First-principles data

crystal; space group; system; method; result
Mn3Cu5; P2/m; on the lattice of Mn3Pd5; PBEsol+DMFT; computed E_gap 0.00 eV
VZnGa; P63/mmc; -; OFR2; computed E_gap 0.00 eV
monoclinic As1 La3 S3; P2_1/m; -0.8% uniaxial strain along [001]; MACE-MPA-0+D3(BJ) (machine-learned potential); volume 27.9 Å³/atom
PbSnMgTe3; Imm2; -; vdW-DF2; volume 35.4 Å³/atom